Computed values

PBEsol ΔSCF on r²SCAN+rVV10 geometries predicts that an O atom (bonded to C, and to Hf of the surface) of intact adsorbed RuCpEt(CO)2 on hydroxylated (1̄11) face of monoclinic-phase HfO₂ bearing 2.3 terminal and 2.3 bridging OH groups per square nanometer (coverage 0.76 per nm²) (remark: its lab check passed, but had no case like this) has a BE(O 1s) relative to E_vac of the surface prior to adsorption (single-line experimental calibration) of 538.67 eV and a binding energy offset of the oxygen 1s photoemission peak from the substrate's own peak of 3.32 eV.